[HSE06-D3(BJ)//r2SCAN+rVV10 with a CCSD(T) cluster correction] otherwise bromine-terminated Si(001) 2x1 surface, reaction SiH2Cl2(g) → SiHCl2* + H* (dissociative adsorption) at the two atoms of one dimer (bare Si and bare Si), periodic surface cell, 2.36 nm² (remark: not checked against measurements): reactant adsorption energy (negative if bound) = -0.70 eV, ΔE_rxn from the separated reactants to the product = -2.25 eV
[rev-vdW-DF2//r2SCAN+rVV10] amorphous SiO2 with a surface OH concentration of 4.1 × 10¹⁴ cm⁻², etch step (*O)3Si(OH) + HF(g) → (*O)2SiF(OH) + *OH (HF breaking the Si-O back bond), Si site, starting Si-O bonds (Å): 1.59, 1.61, 1.64, 1.65, cell 1.45 nm² (remark: not checked against measurements; one patch of a glass that a learned potential made; one site of one small amorphous model; the surface is metastable, as it has a lower form): reactant adsorption energy before reaction (negative means binding) = -0.70 eV, ΔE from the separated reactants to the product = -0.08 eV, ΔE_rxn (separated reactants → product, most favourable site found) = -1.34 eV